RuCoAg2Al6 (P3m1), on the lattice of RuCoCu2Al6 by r2SCAN meta-GGA -> mean NN distance 2.417 Å, average distance from the Ag site to its 11 nearest neighbors 2.650 Å